Simulation summary

At the r2SCAN + SOC level, GdGaO3 (R-3c) shows a magnetic anisotropy constant of 0.13 MJ/m³ and a magnetic anisotropy energy of 0.045 meV per magnetic atom.
At the r2SCAN + SOC level, VLiCs2Cl6 (P-3m1) shows a magnetic anisotropy constant of 0.0028 MJ/m³ and a magnetic anisotropy energy of 0.0046 meV per magnetic atom.
According to r2SCAN + SOC, IrMnLi2O6 (C2) has a magnetic anisotropy constant of 20.1 MJ/m³ and a magnetic anisotropy energy of 6.5 meV per magnetic atom.
According to r2SCAN + SOC, Ru2MnGa (P4/mmm) has a magnetic anisotropy constant of 0.47 MJ/m³ and a magnetic anisotropy energy of 0.16 meV per magnetic atom.
At the r2SCAN + SOC level, GaRh2Fe4Si (P-4m2) shows a magnetic anisotropy constant of 0.13 MJ/m³, a magnetic anisotropy energy of 0.020 meV per magnetic atom, a magnetic anisotropy field of 0.26 T, a magnetic hardness parameter of 0.32 and a bound on the energy product of 207 kJ/m³.
At the r2SCAN + SOC level, Co2FeLa (R-3m) shows a magnetic anisotropy constant of 1.26 MJ/m³ and a magnetic anisotropy energy of 0.19 meV per magnetic atom.
At the r2SCAN + SOC level, Al2GaCo3 (P4/mmm) shows a magnetic anisotropy constant of 0.14 MJ/m³ and a magnetic anisotropy energy of 0.020 meV per magnetic atom.
At the r2SCAN + SOC level, V2RhPd (P4/mmm) shows a magnetic anisotropy constant of 0.40 MJ/m³ and a magnetic anisotropy energy of 0.068 meV per magnetic atom.
At the r2SCAN + SOC level, CoZrSc3 (C2/m) shows a magnetic anisotropy constant of 0.012 MJ/m³ and a magnetic anisotropy energy of 0.0081 meV per magnetic atom.
At the r2SCAN + SOC level, C8H22MnSi2 (P-1) shows a magnetic anisotropy constant of 0.014 MJ/m³ and a magnetic anisotropy energy of 0.025 meV per magnetic atom.
According to r2SCAN + SOC, Rh4Ni5Co2 (C2/m) has a magnetic anisotropy constant of 1.73 MJ/m³, a magnetic anisotropy energy of 0.20 meV per magnetic atom, a magnetic anisotropy field of 4.2 T, a magnetic hardness parameter of 1.43 and a bound on the energy product of 212 kJ/m³.
At the r2SCAN + SOC level, Fe8Mo3Ta (P3m1) shows a magnetic anisotropy constant of -0.076 MJ/m³ and a magnetic anisotropy energy of -0.0094 meV per magnetic atom.